First-principles data

DD-r2SCAN predicts that a Ru substitutional on Zr in monoclinic zirconia (P21/c) (spin-polarized, total moment 2 μB at charge state +2 and 3 μB at charge state +1) (remark: the spin is unsure; a lower electronic state was found; the host also self-traps holes; from an extrapolated curve; such barriers missed their lab check, and real ones can be far lower) has a classical capture barrier from the configuration-coordinate curves (hole capture at charge +1) of 0.06 eV and a Marcus capture barrier (hole capture at charge +1) of 0.08 eV.

transition-state theory on ωB97M-V//r2SCAN+rVV10 gives dichlorobis(cyclopentadienyl)hafnium adsorbed on a full inhibitor layer of butanethiol (bound by BuSH + OH* → C4H9S* + H2O; 3.3 per nm²), less one molecule per cell, on amorphous HfO2 with 6.7×10¹⁴ OH/cm² (1.19 nm² supercell, gas pressure 10 Pa) (remark: not checked against measurements; one patch of a glass that a learned potential made; with estimated vibrations) a log10 of the equilibrium fractional coverage by the intact molecule, ignoring reactions (250 °C) of -5.5.

RPBE//rev-vdW-DF2 gives the reaction SiI2N(C(CH3)(NCH3))(CH3)* → Me-amd* + SiI2* on Si-terminated IrSi(011) (axes b < a < c) (Me-amd: N,N'-dimethylacetamidinate) (remark: not checked against measurements) a reaction energy (each species adsorbed separately) of -0.73 eV.

r2SCAN + SOC gives RhAs (Pnma) (r2SCAN structure, axes b < a < c) a product ρλ of resistivity and mean free path (constant mean free path, along a) of 29.7 ×10⁻¹⁶ Ω m², a product ρλ of resistivity and mean free path (constant mean free path, along b) of 21.4 ×10⁻¹⁶ Ω m², a product ρλ of resistivity and mean free path (constant mean free path, along c) of 16.7 ×10⁻¹⁶ Ω m² and a product ρλ of resistivity and mean free path (constant mean free path, from the conductivity's mean over directions) of 21.4 ×10⁻¹⁶ Ω m².

ωB97M-V/SMD//B3LYP-D4 predicts that the second intermediate in the aqueous cleavage of the Si-H bond of Si(GeH3)2(SiH3)-H (a cluster model of SiGe) by OH⁻ (3 further explicit waters, etchant at 1 mol/L, associative path; at this point: with the bond broken and a new group on the center) has an intrinsic atomic orbital charge on the central Si of 0.59 e, an intrinsic atomic orbital charge on the leaving H of -0.50 e and a Si-O Wiberg bond order (new bond) of 0.78.

LAK ΔSCF on r2SCAN geometries predicts that a Zn atom (with a share of the trapped electrons; neighbours O at 1.85 and 2.05 Å; nearest metal In at 2.53 Å; 2.18 Å from the defect) at an O vacancy (charge 0; the missing O was bonded to 1 In and 2 Zn; nearest metals In at 2.0 Å, Zn at 2.2 Å, Zn at 2.6 Å, Ga at 3.1 Å and Ga at 3.3 Å) in a-InGaZnO4 at a low density of 4.75 g/cm³ (remark: not checked against measurements; a learned potential made the glass; includes a lasting rearrangement of the glass) has a core-level Zn 2p binding-energy shift (relative to its element's mean in the defect-free film) of 0.36 eV.

r2SCAN+rVV10 predicts that antipolar orthorhombic Hf0.5Zr0.5O2 (space group Pbca) in which yttrium and titanium substitute for 6.25% and 3.12% of the cations, respectively, and 1.56% of the oxygen sites are left empty to compensate (fully relaxed Zr15Hf14Y2TiO63 supercell, one special quasi-random structure) has an effective coordination number of Y of 6.8, a mean bond length of Y of 2.268 Å, an effective coordination number of Hf of 6.6, a mean bond length of Hf of 2.128 Å, an effective coordination number of Zr of 6.7 and a mean bond length of Zr of 2.144 Å.

optB88-vdW//rev-vdW-DF2 gives splitting of NH2NH* into co-products NH2* and NH* on the (211) face of iridium (remark: the same calculation in rev-vdW-DF2 missed its lab check) an activation barrier from the adsorbed reactant of 0.59 eV.